Calculated properties

Task: estimate the PBEsol result for tetragonal Ti₄CoCu intermetallic [P4/mmm] (+0.5% biaxial strain in the (110) plane).
Answer: calculated electronic band gap 0.00 eV

Task: estimate the PBEsol result for chalcopyrite CuAlS2 [I-42d].
Answer: calculated direct gap Eg,dir 1.710 eV
In the lab, it shows a band gap of 3.5 eV (chalcopyrite, direct).